breithauptite (NiSb) in P63/mmc | DFT (PBEsol) | Debye temperature from elastic constants: 327.2 K
Pd in Fm3̄m | r2SCAN meta-GGA | Debye temperature from elastic constants: 242.7 K [experiment: Debye temperature 267 K]
ZnTe in R3m | PET-OMAD-S (machine-learned potential) | Debye temperature from elastic constants: 221.6 K [experiment: ZnTe (cubic, F-43m): Debye temperature 225 K (single crystal)]
Li-Al-Zn compound Li₂AlZn in F4̄3m, superlattice with a 1 + 1 repeat | PET-MAD-S 1.6 (machine-learned potential) | Debye temperature from elastic constants: 503.0 K
gallium aluminum nitride GaAl₂N₃ in I4̄m2 | DFT (PBEsol) | Debye temperature from elastic constants: 776.2 K
CsCl-type PdCa in Pm-3m | DFT-LDA | Debye temperature from elastic constants: 243.4 K
ordered PbTe₀.₂₅Se₀.₇₅ in Pm3̄m | GFN1-xTB (tight binding) | Debye temperature from elastic constants: 256.6 K
B₃N₂P in I4̄m2 | DFT (PBEsol) | Debye temperature from elastic constants: 1452 K